compound, space group, functional, calculated largest energy gap near the Fermi level [eV], calculated occupied-unoccupied gap [eV]
MgCd3Se2Te2, Amm2, HSE06, 1.654, 1.654